MgTixGe1−xO3 (x = 0.125) (R-3), random-alloy phase
functional: r2SCAN
E_mix: 6.1 meV per atom
alloy interaction parameter: 0.280 eV per shared site
D_calc: 4.82 g/cm³
volume expansion relative to Vegard's rule: 0.0 %

GeS1−xSex (x = 0.625) (Pnma), random-alloy phase
functional: r2SCAN+rVV10
E_mix: 4.1 meV per atom
alloy interaction parameter: 0.035 eV per shared site
D_calc: 4.89 g/cm³
volume expansion relative to Vegard's rule: 0.5 %

SrZrxSn1−xO3 (x = 0.5) (Pnma), random-alloy phase
functional: r2SCAN
E_mix: -7.9 meV per atom
alloy interaction parameter: -0.159 eV per shared site
D_calc: 5.88 g/cm³
volume expansion relative to Vegard's rule: 0.1 %

CaVxSn1−xO3 (x = 0.625) (Pnma), random-alloy phase
functional: r2SCAN+U
E_mix: 22.1 meV per atom
alloy interaction parameter: 0.471 eV per shared site
D_calc: 4.79 g/cm³
volume expansion relative to Vegard's rule: 0.5 %